Simulation summary

InGaZnO4 (R3m) with Sb on 11.1% of the In sites (1.4×10²¹ cm⁻³), crystal with Ga and Zn in separate layers, periodic array of neutral dopants, at the undoped r2SCAN lattice, site symmetry m
functional: r²SCAN
remark: not checked against measurements; the cell's shape limits the site symmetry
mean nearest-neighbor distance of Sb: 2.255 Å
shortest nearest-neighbor distance of Sb: 2.214 Å
longest nearest-neighbor distance of Sb: 2.295 Å
displacement of Sb from the lattice site: 0.12 Å
mean nearest-neighbor distance of the replaced atom in the undoped host: 2.188 Å

α-cristobalite SiO2 (101) with silanol number α_OH = 4.9 nm⁻² (single silanols), O atom (in C3H7Cl3MoO; bonded to C and Mo) of the adsorbed product of the step O-MoCl4* + iPrOH → O-MoCl3(OiPr)* + HCl (earlier: MoCl5 binds at O-H and loses Cl as HCl), adsorbate coverage of 0.61 per nm²
functional: r2SCAN ΔSCF on r2SCAN+rVV10 geometries
remark: its lab check passed, but had no case like this; the product may have lower forms
core-level O 1s binding energy (from the vacuum level of the adsorbate-free surface, calibrated to one measured line): 537.82 eV
core-level O 1s binding-energy shift (relative to the substrate's own line): -0.15 eV
initial-state part of the O 1s shift (relative to the substrate's own line): 1.43 eV
final-state (screening) part of the O 1s shift (relative to the substrate's own line): -1.58 eV